{"compound": "Ca2RuO3Cl", "space_group": "Pc", "system": "bands: r2scan, kelvin: 600", "method": "r2SCAN+DMFT on the frontier bands at 600 K, paramagnetic", "screened local moment along a single axis in paramagnetic frontier-band DMFT [μB]": 0.9, "instantaneous on-site magnetic moment along a single axis from dynamical mean-field theory applied to the frontier bands [μB]": 1}